Q: What does HSE06 give for Mn substituting for Ga next to Ca substituting for Ga (Mn_Ga–Ca_Ga) in wurtzite GaN (charge -1, spin 2, about Cs symmetry, nucleus: Ga with 4 N at 1.90 to 1.96 Å, 3.29 Å from the atom with the most spin, mean of 2 alike)?
A: The CQ(⁶⁹Ga) is -11.1 MHz, the electric field gradient asymmetry parameter is 0.29, the integrated spin magnetization in the atom's Voronoi volume is 0.007 electrons, the integrated s spin density inside the atomic PAW sphere is 0.002 electrons, the p-orbital spin population in the atom's PAW sphere is 0.003 electrons and the d contribution to the site's PAW-sphere spin magnetisation is 0.002 electrons.

Task: estimate the DD-PBE0 on HSE06 geometries result for S on O's site in beta-Ga2O3 (C2/m) (charge +1, spin 1/2, on the O site with 3 Ga at a mean 1.91 Å, about C1 symmetry, nucleus: Ga with 6 O at 1.92 to 2.06 Å, 3.25 Å from the atom with the most spin) (remark: this charge is never the stable one).
Answer: CQ(⁶⁹Ga) 8.51 MHz and integrated spin magnetization in the atom's Voronoi volume -0.003 electrons